- Hf3SiC(110) surface (space group #63), 13.0 Å film: BEEF-vdW (remark: doubtful: it includes the strain energy of another functional's geometry) surface energy 2.6 J m⁻²
- TaSi2C3 (space group Cmc21), (110) surface, 14.7 Å film: HSE06 hybrid DFT (remark: doubtful: it includes the strain energy of another functional's geometry) surface energy 2.5 J m⁻²
- Sc6AsP2Sb3 (space group #12), neutral antimony-on-phosphorus antisite defect, 36-atom cell, from the pure elements: DFT-LDA (remark: doubtful: it includes the strain energy of another functional's geometry) ΔEf 0.9 eV
- La2YLu3O9 (space group #156), sulfur dopant on an oxygen site (site 7 of 9), 11.1% S: HSE06 hybrid DFT a-axis length 3.737 Å, cell parameter along the c axis 19.22 Å, doped-site bond distance d_avg, averaged over the 4 nearest neighbours 2.654 Å, relative change in mean atomic volume 10.01 %
- Hf3PtAl3Ge2 (space group #157), neutral germanium-on-aluminum antisite defect, 27-atom cell: DFT (PBEsol) electronic density of states near the Fermi level (within about 0.4 eV) 0.563 states/eV per atom
- CaLaAuZn (space group #216): PET-OMAD-S (machine-learned potential) (remark: without LO-TO splitting) top zone-centre optical mode 170 cm⁻¹
- RbLiZnO2 (space group #12): GAM theoretical lowest direct bandgap 2.444 eV
- Ti3SiO (space group Cmcm), F substituting for O, 1 in 6: DFT (PBEsol) electronic density of states near the Fermi level (within about 0.4 eV) 0.560 states/eV per atom
- Hf2Zr2NbS10 (space group P3m1), neutral Zr vacancy (site 1 of 2), 45-atom cell: r2SCAN+rVV10 (remark: doubtful: the cells may differ in a second way, such as a distortion that only some of them made, so their differences needn't come from the stated change) electronic density of states near the Fermi level (within about 0.4 eV) 0.112 states/eV per atom
- Nb6Zn2MgIn3 (space group I4mm): DFT (PBEsol) theoretical band gap 0.0 eV
- NbReS2Te2 (space group #44): DFT (PBEsol) Debye temperature from elastic constants 200.7 K
- CaPd3V4O12 (space group Im-3): DFT (PBEsol) electronic density of states near the Fermi level (within about 0.4 eV) 0.484 states/eV per atom, spin polarization near EF 45.21 %, maximum local spin moment 0.814 Bohr magnetons
- ordered Sn0.375Ge0.625S0.375Te0.625 (space group #6): rVV10 heat of formation -0.3 eV/atom
- Fe6PtPdNi4 (space group P4mm): PET-OMat-S (machine-learned potential) C44 112.4 GPa, ν (Hill average) 0.272
- RhCu4Al5(101) surface (space group #83), 10.9 Å film: vdW-DF electronic density of states near the Fermi level (within about 0.2 eV) 0.315 states/eV per atom
- PdAl2 (space group #62), germanium dopant on an aluminum site (10-fold site), 1 in 16: MS-B86bl (remark: doubtful: it includes the strain energy of another functional's geometry) substitution energy 0.8 eV
- TiNb3 (space group #123), scandium dopant on a niobium site (next to 4 Nb and 4 Ti), 8.33% Sc: DFT (PBEsol) electronic density of states near the Fermi level (within about 0.4 eV) 1.465 states/eV per atom
- Y2Pd2Ga (space group #127): r2SCAN meta-GGA a-axis length 7.541 Å, cell parameter along the c axis 3.689 Å, density ρ 7.288 g/cm^3, mean nearest-neighbour (NN) spacing 2.795 Å, shortest interatomic distance 2.736 Å
- MgRh2Si(001) surface (space group #63), 7.0 Å film: PBEsol+DMFT theoretical band gap 0.0 eV
- ordered Zr0.75Ti0.25Se0.25Te1.75 (space group #156), neutral titanium-on-tellurium antisite defect (site 2 of 7), 36-atom cell: r2SCAN+SOC electronic density of states near the Fermi level (within about 0.4 eV) 0.575 states/eV per atom
- MgSnAt4, neutral tin vacancy in a sheet, 36-atom cell: DFT (PBEsol) work function Φ 5.4 eV
- K2NaBi(10-10) surface (space group #194), 9.8 Å film: HSE06 hybrid DFT theoretical lowest direct bandgap 0.270 eV
- WAs4 (space group #15): HSE06 hybrid DFT (remark: doubtful: it includes the strain energy of another functional's geometry) heat of formation 0.0 eV/atom
- Na2CdGeO4 (space group #82): MACE-MPA-0 (machine-learned potential) heat of formation -1.7 eV/atom
- MgCdZn2O4 (space group R3m), neutral Cd vacancy, 32-atom cell: PBEsol+D3(BJ) total magnetization of the cell 1.941 Bohr magnetons, maximum local spin moment 0.526 Bohr magnetons
- MnZn2O3 (space group Cc): DFT (PBEsol) (remark: doubtful: it relaxed to a cell whose proportions differ from the given one's by over 8%) theoretical ε(lowest unoccupied) − ε(highest occupied) 0.059 eV
- Ti2MoGe2Si4 (space group #21), tin dopant on a germanium site, 1 in 8: DFT (PBEsol) electronic density of states near the Fermi level (within about 0.4 eV) 0.335 states/eV per atom
- Ba4SbTe2Cl(100) surface (space group #139), 3.4 Å film: r2SCAN+D3(BJ)-ATM theoretical lowest direct bandgap 1.209 eV
- ordered Rb0.5Li0.5Br(100) surface (space group #71), 4.3 Å film: HSE06 hybrid DFT electron affinity (EA) 1.5 eV
- Sr3Ca4 (space group #139): SCAN+rVV10 electronic density of states near the Fermi level (within about 0.2 eV) 1.374 states/eV per atom
- HfZr2N(11-20) surface (space group #166), 8.0 Å film: HSE06 hybrid DFT theoretical band gap 0.0 eV
- SrMgPt2Sn (space group I-4m2), (100) surface, 6.5 Å film: HSE06 hybrid DFT theoretical band gap 0.0 eV